BiAg2BrF4 [C2/m] was studied in HSE06, where its net moment equals 0.00 μB per atom.
Within r2SCAN+rVV10, NaGe10MoTe8Se4 [P3m1] is found to have a net moment of 0.12 μB per atom.
Within r2SCAN, Cs2AgVTeS3 [Cc] is found to have a net moment of 0.00 μB per atom.
Within r2SCAN, CsMgTaO4 [I-4] is found to have a net moment of 0.00 μB per atom.
Within HSE06, ordered Sc0.25Al0.75N [Pm-3m] is found to have a net moment of 0.00 μB per atom.
TaCr15LaSr15O64 [P-4] was studied in r2SCAN, where its net moment equals 0.00 μB per atom.
GaTc2V [Fm-3m] was studied in r2SCAN+rVV10, where its net moment equals 0.00 μB per atom.
Ga11Ru4Mg [P2/m] was studied in r2SCAN, where its net moment equals 0.00 μB per atom.
Within r2SCAN+rVV10, Nb7HgS16 [P2/c] (remark: the magnetic order is undecided) is found to have a net moment of 0.00 μB per atom.
Ta2SiC3 [R3m] was studied in r2SCAN, where its net moment equals 0.00 μB per atom.
Co2ZnN2 [C2/m] was studied in r2SCAN, where its net moment equals 0.00 μB per atom.
Within r2SCAN, MoSb2O8 [P-1] is found to have a net moment of 0.00 μB per atom.